First-principles data

crystal  space group  case  method  remark  result
La₂Au₂Al  P4/mbm  neutral Al monovacancy, 30-atom supercell, referenced to the pure elements  r2SCAN  -  formation enthalpy 1.17 eV
RbUO3  Pm-3m  K substituting for Rb, 1 in 7  r2SCAN  -  net magnetic moment of the simulation cell (spin only) 7 μB; largest on-site spin moment 0.887 μB
ordered W₀.₅Mo₀.₅S₂  R3m  substitutional Al impurity at the Mo site (site 2 of 2), dopant: Al, 25%  LDA  -  calculated ε(lowest unoccupied) − ε(highest occupied) 0.000 eV
NbW₂  P2₁/m  -  r²SCAN+rVV10  -  average volume per atom 16.4 A^3/atom
CaNi₂Ga  P6₃/mmc  (10-10) face, 3.5 Å slab  r2SCAN  doubtful  D(E) averaged from about 0.2 eV below to about 0.2 eV above EF 0.838 states/eV per atom
Zn6SSe2Te3  Cm  Sb substituting for Se (site 2 of 2), 1 in 4  r2SCAN  doubtful  net magnetic moment of the simulation cell (spin only) 0.333 μB; largest on-site spin moment 0.086 μB
BaPt₂P₃  P2₁/c  -  PBEsol  -  calculated ε(lowest unoccupied) − ε(highest occupied) 0.056 eV
Ti₂MoNi  P4/mmm  -  rev-vdW-DF2  -  D(E) averaged from about 0.4 eV below to about 0.4 eV above EF 0.931 states/eV per atom